{"compound": "monoclinic hafnia", "space_group": "#14", "system": "N-for-O substitution complexed with a Ti-for-Hf substitution", "method": "HSE06 hybrid DFT", "spin magnetic moment in the +3 charge state [Bohr magnetons]": 0, "spin magnetic moment in the +2 charge state [Bohr magnetons]": 1, "spin magnetic moment in the -1 charge state [Bohr magnetons]": 0, "spin magnetic moment in the -2 charge state [Bohr magnetons]": 1, "spin magnetic moment in the -3 charge state [Bohr magnetons]": 2}